HSE06 on r2SCAN geometries gives an O atom (bonded to 1 In, 1 Ga and 1 Zn; 3.09 Å from the defect) at interstitial H (charge -1; as a hydroxyl; nearest metals Zn at 2.4 Å, In at 2.7 Å, Ga at 3.0 Å, Zn at 3.4 Å and Zn at 4.0 Å) in low-density amorphous structure of InGaZnO4 at 4.75 grams per cubic centimetre (remark: such values missed their lab check; a learned potential made the glass; metals trap two of the electrons, and in HSE06 such forms are almost never as stable as charge +1; includes a lasting rearrangement of the glass; the sign means little, as η is near 1) a nuclear quadrupole coupling constant C_Q of ¹⁷O of 5.73 MHz.